amorphous In-Zn-O with In:Zn = 1:2, O atom (bonded to 2 In and 2 Zn; to 1 In and 3 Zn without the defect; 3.03 Å from the defect) at an O vacancy with one H 3.9 Å away (charge -1; as H on metal; the missing O was bonded to 1 In and 3 Zn; the metals nearest to the vacant site are In at 1.7 Å, Zn at 1.8 Å, In at 2.4 Å, In at 2.5 Å and Zn at 3.2 Å)
functional: r²SCAN
remark: such values missed their lab check; a learned potential made the glass; it may ionize in a larger cell; metals trap two of the electrons, and in HSE06 such forms are almost never as stable as charge +1; includes a lasting rearrangement of the glass
¹⁷O QCC (C_Q): 2.75 MHz
quadrupolar asymmetry: 0.58

gas-phase ligand exchange Ru(Me-amd)2(CO)2 + SiH2I2 → Ru(Me-amd)I(CO)2 + SiH2IN(C(CH3)(NCH3))(CH3), Me-amd: N,N'-dimethylacetamidinate
functional: r2SCAN-D4//ωB97X-D3(BJ) (ωB97X-V for some structures)
remark: not checked against measurements
298 K reaction enthalpy: -8.1 kJ mol⁻¹

α-Al2O3 [R-3c], La on Al's site next to interstitial O, charge +1, spin 1/2, about C1 symmetry, nucleus: O with 4 Al at 1.86 to 2.02 Å, 2.34 Å from the atom with the most spin
functional: r2SCAN on HSE06 geometries
¹⁷O quadrupolar coupling constant C_Q: 1.57 MHz
N↑ − N↓ in the atom's Voronoi cell: 0.107 electrons

clean Rh(111), C atom (bonded to 3 H and C; one of 3 alike) of intact adsorbed dicobalt hexacarbonyl tert-butylacetylene, surface coverage 1.01 nm⁻²
functional: r2SCAN ΔSCF on r2SCAN+rVV10 geometries
remark: its lab check passed, but had no case like this; partly dissociated, with a bond stretched by over 18%; at best metastable, as a reacted form is lower; a charge-transfer final state, so the main line may lie higher
C 1s binding energy (referenced to the Fermi level, calibrated to one measured line): 284.04 eV

substitutional Rh atom in the top layer of Ru(0001)
functional: rev-vdW-DF2
remark: this method missed its lab check on pure metals
energy to replace one ruthenium atom with rhodium using the elemental solids as reservoirs: -0.28 eV
segregation energy E_seg with respect to the same type of site at a depth of 4.2 Å (negative if this site is favoured): -0.23 eV

wurtzite GaN [P63mc], O on N's site next to interstitial H, net spin 1 μB at charge +1 and 0 μB at charge 0, in a metastable form at charge +1
functional: HSE
remark: one charge is never the lowest (negative U); the pair isn't bound at some charges; from an extrapolated curve; such barriers missed their lab check, and real ones can be far lower
classical thermal barrier for hole capture from the 1D configuration-coordinate model, starting charge state 0: 0.02 eV

amorphous In-Ga-Zn-O (In:Ga:Zn = 4:2:3), In atom (neighbours O at 2.03, 2.13, 2.15, 2.20 and 2.21 Å; nearest metal Ga at 2.96 Å; 4.95 Å from the defect) at an O vacancy holding one H (charge 0; as H on metal; the missing O was bonded to 1 In, 1 Ga and 1 Zn; nearest metals Ga at 2.1 Å, Zn at 2.2 Å, In at 2.5 Å, Zn at 3.0 Å and Zn at 3.5 Å)
functional: r²SCAN
remark: a learned potential made the glass; it may ionize in a larger cell; this form is never the stable one in HSE06
s-orbital spin population in the atom's PAW sphere: 0.006 electrons
α minus β p-electron population in the atom's PAW sphere: 0.006 electrons
d-orbital spin population in the atom's PAW sphere: 0.004 electrons

amorphous In-Ga-Zn-O (In:Ga:Zn = 1:2:1), O atom (bonded to 2 Ga and 1 Zn; 2.66 Å from the defect) at an O vacancy holding two H (charge +2; as one H on metal and a hydroxyl; the missing O was bonded to 2 In, 1 Ga and 1 Zn; nearest metals Zn at 2.0 Å, In at 2.2 Å, In at 2.3 Å, Ga at 2.5 Å and In at 3.4 Å)
functional: r²SCAN
remark: not checked against measurements; a learned potential made the glass; without the cell's charged background, about 0.2 eV higher per unit of positive charge; with the core hole its sign may differ
O 1s binding energy shift in the initial-state approximation, relative to the O mean in the pristine film: 0.34 eV
defect-induced initial-state shift in the O 1s binding energy of the same atom: 0.46 eV